Re(0001) on LaInO3(001) (orthorhombic perovskite structure) by r2SCAN+rVV10 (remark: this method failed a lab check: a work of adhesion's change between two substrates) => interfacial work of separation 2.24 J/m2, Wad (capped at 2γ_metal) 2.24 J/m2, contact angle (CA) 108 deg
Im-3m Cs(110) on F-43m ZnS(110) by r2SCAN+rVV10 (remark: this method failed a lab check: work of separation) => interfacial work of separation 0.709 J/m2
Fm-3m Cu(111) on Fm-3m TiC(100) by r2SCAN+rVV10 => interfacial work of separation 2.54 J/m2, d_min (film–substrate) 2.13 Å, contact potential difference Φ(Cu) − Φ(TiC) 0.296 eV
P6/mmm LaCu2(10-11) on Fm-3m ScB12(100) by r2SCAN+rVV10 => interfacial work of separation 3.17 J/m2, d_min (film–substrate) 2.00 Å, contact potential difference Φ(LaCu2) − Φ(ScB12) -2.25 eV
Mo(100) [Im-3m] deposited on TaRu(110) [P4/mmm], coincidence cell 4 by r2SCAN+rVV10 => interfacial work of separation 5.56 J/m2, d_min (film–substrate) 2.57 Å, contact potential difference Φ(Mo) − Φ(TaRu) -0.491 eV
Fm-3m ZrC(100) on I4/mcm Nb5Ge3(110) by r2SCAN+rVV10 => interfacial work of separation 2.81 J/m2, d_min (film–substrate) 2.14 Å, contact potential difference Φ(ZrC) − Φ(Nb5Ge3) 0.186 eV
Ni3Se2(10-11) [R32] deposited on Ba3V2O8(0001) [R-3m] by r2SCAN+rVV10 (remark: this method failed a lab check: work of separation) => interfacial work of separation 0.337 J/m2
FeP2(101) [Pnnm] deposited on Bi2MoO6(110) [Pca21] by r2SCAN+rVV10 => interfacial work of separation 0.896 J/m2, d_min (film–substrate) 1.66 Å, interface dipole potential step ΔV 0.494 eV
film of La(001) on Ta2C(0001) (anti-CdI2 type) by r2SCAN+rVV10 => interfacial work of separation 2.74 J/m2, Wad (capped at 2γ_metal) 1.68 J/m2, contact angle (CA) 0 deg, interface distance d_int 2.68 Å
La2Hf2O7(110) [Fd-3m] deposited on PbSe(110) [Fm-3m] by r2SCAN+rVV10 => interfacial work of separation 0.433 J/m2, d_min (film–substrate) 2.33 Å, interface dipole potential step ΔV -0.487 eV
Fe(110) [Im-3m] deposited on CaO(100) [Fm-3m], coincidence cell 2 by r2SCAN+rVV10 (remark: this method failed a lab check: work of separation) => interfacial work of separation 1.00 J/m2
Fm-3m Cu(100) on Fm-3m Th(100) by r2SCAN+rVV10 => interfacial work of separation 2.96 J/m2, d_min (film–substrate) 3.00 Å, contact potential difference Φ(Cu) − Φ(Th) 1.06 eV
P4/mmm NbRu(111) on P63mc AlN(10-10), fit 2 by r2SCAN+rVV10 (remark: this method failed a lab check: work of separation) => interfacial work of separation 2.81 J/m2
Fm-3m CaF2(110) on P63mc GaN(11-20), fit 3 by r2SCAN+rVV10 => interfacial work of separation 0.832 J/m2, d_min (film–substrate) 1.90 Å, interface dipole potential step ΔV -2.17 eV
P-3m1 La2O3(0001) on P21/c La2Si2O7(001) by r2SCAN+rVV10 => interfacial work of separation 1.38 J/m2, d_min (film–substrate) 2.17 Å, interface dipole potential step ΔV -1.12 eV
P63mc PbI2(0001) [4H polytype] on Cmc21 ZrGeTe4(010) by r2SCAN+rVV10 => interfacial work of separation 0.155 J/m2, d_min (film–substrate) 3.77 Å, interface dipole potential step ΔV -0.0223 eV